We ran DFT (r2SCAN) on hydrogen interstitial near the interface between monoclinic HfO2(001) and amorphous SiO2 (distance to interface 1 = 1.6 Å, in a-SiO2, CN(O) = 1 at q = +1, CN(Si) = 1 at q = -1) (remark: one site in one model; includes a wider rearrangement of the stack; the same calculation in HSE06 missed its lab check) and found that its E_t − E_V (+1/-1, m-HfO2) is 3.46 eV.